Calculated properties

Q: What does r2SCAN meta-GGA give for the tantalum-hydrogen pair (Ta_Hf–H_i) in monoclinic HfO2 [P21/c, no. 14] (net spin 1 μB at charge -1 and 2 μB at charge -2, in a metastable form at charge -1) (remark: the pair isn't bound at some charges; such values missed their lab check)?
A: The relaxation energy (charge -1, from the geometry of charge -2) is 0.77 eV, the Huang Rhys factor (charge -1, from the geometry of charge -2) is 17, the effective phonon energy (charge -1, along the -1/-2 configuration coordinate) is 36 meV and the effective phonon energy (charge -2, along the -1/-2 configuration coordinate) is 32 meV.

Q: What does HSE06 hybrid DFT give for Zr on Si's site next to Zr on Si's site in α-quartz SiO2 [P3221] (net spin 1 μB at charge +1 and 0 μB at charge 0) (remark: it has rearranged away from the named sites; the pair isn't bound at some charges; such values missed their lab check)?
A: The relaxation energy (charge 0, from the geometry of charge +1) is 2.14 eV.

Q: What does HSE06 hybrid DFT give for the tantalum interstitial (Ta_i) in α-Al2O3 [R-3c, no. 167] (net spin 1 μB at charge 0 and 2 μB at charge -1, in a metastable form at charge 0) (remark: one charge is never the lowest (negative U); the spin is unsure; from an extrapolated curve; such values missed their lab check)?
A: The relaxation energy (charge -1, from the geometry of charge 0) is 2.48 eV.

Q: What does HISS give for the platinum-carbon pair (Pt_Si–C_i) in Si (net spin 1 μB at charge +1 and 0 μB at charge 0, in a metastable form at charge +1) (remark: the same atoms are lower as another defect; the spin is unsure; such values missed their lab check)?
A: The relaxation energy (charge +1, from the geometry of charge 0) is 0.14 eV, the Huang Rhys factor (charge +1, from the geometry of charge 0) is 6.4, the effective phonon energy (charge +1, along the +1/0 configuration coordinate) is 21 meV, the relaxation energy (charge 0, from the geometry of charge +1) is 0.14 eV, the Huang Rhys factor (charge 0, from the geometry of charge +1) is 6.3 and the effective phonon energy (charge 0, along the +1/0 configuration coordinate) is 21 meV.